Calculated properties

| compound | symmetry | case | theory | remark | result |
|---|---|---|---|---|---|
| B6 Ta5 | Cmmm, no. 65 | - | DFT (PBEsol) | - | density of states within about 0.4 eV of the Fermi level 0.249 states/eV per atom |
| B2 Mo5 Si1 | Fmmm, no. 69 | boron-site phosphorus, 1 out of 8 | DFT-LDA | - | density of states within about 0.4 eV of the Fermi level 0.628 states/eV per atom |
| MgAgSb | I-4m2 | under +1.2% of biaxial strain in the (001) plane | DFT (PBEsol) | - | density of states within about 0.4 eV of the Fermi level 0.159 states/eV per atom |
| Ge1 Hf2 | I4/mcm, no. 140 | - | DFT (PBEsol) | - | density of states within about 0.4 eV of the Fermi level 0.431 states/eV per atom |
| PtPdSi | I-4m2 | neutral Si-on-Pd antisite, 24-atom cell | DFT (PBEsol) | - | density of states within about 0.4 eV of the Fermi level 0.424 states/eV per atom |
| Nb3W3C5 | Cm | - | DFT-LDA | - | density of states within about 0.4 eV of the Fermi level 0.405 states/eV per atom |
| Li1 Mg1 Pt4 | P-6, no. 174 | neutral magnesium on the platinum site (next to 2 Li, 2 Mg and 8 Pt), supercell size: 36 atoms | DFT (PBEsol) | - | density of states within about 0.4 eV of the Fermi level 0.516 states/eV per atom |
| Mn1 Ni1 P1 | P-62m, no. 189 | - | vdW-DF-cx | - | density of states within about 0.4 eV of the Fermi level 0.659 states/eV per atom; spin polarisation near the Fermi level -46.99 %; largest spin moment on one atom 2.283 μB |
| C7 Ge1 Si8 | Pm, no. 6 | - | DFT (PBEsol) | - | density of states within about 0.4 eV of the Fermi level 0.105 states/eV per atom |
| Ti1 Y1 Zr2 | P3m1, no. 156 | - | DFT (PBE) | - | density of states within about 0.4 eV of the Fermi level 1.328 states/eV per atom |
| C2 Hf1 Ta1 | R-3m, no. 166 | carbon-site fluorine, 1 out of 14 | r2SCAN+D3(BJ)-ATM | - | density of states within about 0.4 eV of the Fermi level 0.246 states/eV per atom |
| C15 HfZn2 | Fd-3m | Sc substituting for Hf, 1 in 8 | r2SCAN meta-GGA | doubtful | density of states within about 0.4 eV of the Fermi level 0.853 states/eV per atom |
| Be3LaYAs4 | P-6m2 | - | WC | - | density of states within about 0.4 eV of the Fermi level 0.212 states/eV per atom; shear modulus (Hill average) 33.35 GPa; Young's modulus (Hill average) 86.37 GPa; elastic constant C11 132.1 GPa; elastic constant C12 58.81 GPa; elastic constant C13 35.37 GPa |
| HfTiVN3 | P-3m1 | - | r2SCAN meta-GGA | - | density of states within about 0.4 eV of the Fermi level 0.521 states/eV per atom |
| WRuSi | P31m | Ge substituting for Si (3-fold site), 1 in 9 | r2SCAN+SOC | doubtful: the average over energy may be far from the value at the Fermi level itself, and can even change the other way | density of states within about 0.4 eV of the Fermi level 0.789 states/eV per atom |
| Al1 Pt3 | I4/mcm, no. 140 | - | DFT (PBE) | - | density of states within about 0.4 eV of the Fermi level 0.524 states/eV per atom |
| alpha-tantalum hemicarbide | - | carbon-site nitrogen, 1 out of 9 | DFT-LDA | - | density of states within about 0.4 eV of the Fermi level 0.283 states/eV per atom |
| Fe2 Ni3 Pt3 | P4mm, no. 99 | nickel-site gold (next to 4 Fe, 6 Ni and 2 Pt), x_Au = 8.33% | vdW-DF-cx | - | density of states within about 0.4 eV of the Fermi level 0.960 states/eV per atom; spin polarisation near the Fermi level -50.28 %; net spin moment of the cell 36.07 μB; largest spin moment on one atom 3.095 μB |
| TaNbSi2C4 | P3m1 | - | PW91 | - | density of states within about 0.4 eV of the Fermi level 0.372 states/eV per atom |
| Al | Fm-3m | neutral N interstitial, 27-atom cell | r2SCAN meta-GGA | doubtful | density of states within about 0.4 eV of the Fermi level 0.344 states/eV per atom |
| FeB-type titanium monosilicide | - | - | r2SCAN meta-GGA | - | density of states within about 0.4 eV of the Fermi level 0.376 states/eV per atom |
| Li2AuAgCd4 | R3m | neutral Li-on-Ag antisite, 32-atom cell | DFT (PBE) | - | density of states within about 0.4 eV of the Fermi level 0.316 states/eV per atom |
| Cu2FeSnSe4 | I-42m | - | DFT (PBEsol) | - | density of states within about 0.4 eV of the Fermi level 0.413 states/eV per atom; largest spin moment on one atom 2.905 μB |
| Ge2 In1 Sc1 Te5 | P3m1, no. 156 | tellurium-site antimony (site 1 of 5), x_Sb = 20% | r2SCAN+rVV10 | doubtful: the average over energy may be far from the value at the Fermi level itself, and can even change the other way | density of states within about 0.4 eV of the Fermi level 0.345 states/eV per atom |
| C2 Nb1 Si1 | P3m1, no. 156 | - | WC | - | density of states within about 0.4 eV of the Fermi level 0.353 states/eV per atom |
| C15 ZrCo2 | - | - | LDA (VWN) | - | density of states within about 0.4 eV of the Fermi level 1.268 states/eV per atom |
| TiWN2 | P-6m2 | C substituting for N, 25% C | r2SCAN+SOC | - | density of states within about 0.4 eV of the Fermi level 0.382 states/eV per atom |
| rock salt zirconium mononitride | Fm-3m, no. 225 | zirconium-site lead, 1 out of 16 | DFT (PBE) | doubtful: the k-mesh, or the interpolation on it, may be too coarse | density of states within about 0.4 eV of the Fermi level 0.310 states/eV per atom |
| Sn2CGe | R3m | - | DFT (PBEsol) | - | density of states within about 0.4 eV of the Fermi level 0.205 states/eV per atom |
| As1 In3 N1 P1 | P3m1, no. 156 | - | r2SCAN meta-GGA | - | density of states within about 0.4 eV of the Fermi level 0.088 states/eV per atom |
| Ge2 Si4 W3 | Fmm2, no. 42 | neutral tungsten monovacancy (next to 2 Ge and 8 Si), supercell size: 27 atoms | r2SCAN meta-GGA | - | density of states within about 0.4 eV of the Fermi level 0.160 states/eV per atom |
| Al7 Ca2 Cu1 | P4mm, no. 99 | neutral calcium monovacancy (next to 12 Al and 4 Cu), supercell size: 40 atoms | vdW-DF-cx | - | density of states within about 0.4 eV of the Fermi level 0.300 states/eV per atom |